{"compound": "Na₇O₂(PO₄)", "space_group": "P2₁, no. 4", "system": "element: Na, temperature: 600, vacancies: 2", "method": "PET-MAD corrected by r2SCAN, by classical dynamics", "base-10 logarithm of the sodium tracer diffusivity D* (or its upper bound) at 600 K and 2% vacancies on the Na sublattice, by MD using a DFT-corrected machine-learning potential [cm²/s]": -6.26, "base-10 logarithm of the partial ionic conductivity of sodium at 600 K with 2% of Na sites unoccupied (value or upper bound) [log₁₀ of S/cm]": -0.75}
{"compound": "NaCrTiO4", "space_group": "P21/m", "method": "PET-OMat corrected by r2SCAN, by classical dynamics", "base-10 logarithm of the sodium tracer diffusivity D* (or its upper bound) at 600 K and 2% vacancies on the Na sublattice, by MD using a DFT-corrected machine-learning potential [cm²/s]": -5.65, "base-10 logarithm of the partial ionic conductivity of sodium at 600 K with 2% of Na sites unoccupied (value or upper bound) [log₁₀ of S/cm]": -0.89}
{"compound": "α-Na₃SbS₄", "system": "element: Na, temperature: 600, vacancies: 2", "method": "PET-MAD corrected by r2SCAN, by classical dynamics", "base-10 logarithm of the sodium tracer diffusivity D* (or its upper bound) at 600 K and 2% vacancies on the Na sublattice, by MD using a DFT-corrected machine-learning potential [cm²/s]": -5.43, "base-10 logarithm of the partial ionic conductivity of sodium at 600 K with 2% of Na sites unoccupied (value or upper bound) [log₁₀ of S/cm]": -0.38}